DFT results

When W substituting for Sc in ScS (P63/mmc) (1 in 18) is calculated with DFT-PBEsol, the energy of substitution is 3.8 eV. When the NbPd (1 1 0) surface (P4/mmm, tetragonal) (9.8 Å film) is calculated with BLYP, the theoretical VBM–CBM gap is 0.0 eV. When a manganese-for-ruthenium substitution in LaRu4Y (F-43m, cubic) (1 in 16) is calculated with N12 (remark: doubtful), the total spin magnetic moment of the cell is 3.181 μB. When PtSSe (P-3m1, trigonal) is calculated with rev-vdW-DF2, the N(E) within ~0.4 eV of EF is 0.238 states/eV per atom. When the Ca4InSb (1 0 1) surface (P4/mmm, tetragonal) (17.2 Å film) is calculated with DFT-HSE06 (remark: doubtful: this k-mesh is coarse for a metal), the ionization energy is 2.5 eV. We ran PBEsol+DMFT on a neutral missing palladium atom (next to 12 Pd) in CaPd7 (Fm-3m, cubic) (32-atom cell) and found that its highest long-lived on-site d-electron moment in the paramagnetic (PM) phase is 0.091 μB and its instantaneous d-shell moment (maximum over sites) is 0.690 μB. When a neutral Ge vacancy in Ni3GeSi2 (P21/m) (24-atom cell) is calculated with DFT (LDA), the N(E) within ~0.4 eV of EF is 0.281 states/eV per atom. We ran DFT (LDA) on the PdPtSc2 (1 1 0) surface (Fm-3m, cubic) (13.8 Å film) (remark: doubtful: it includes the strain energy of another functional's geometry) and found that its surface energy γ is 1.4 J m⁻².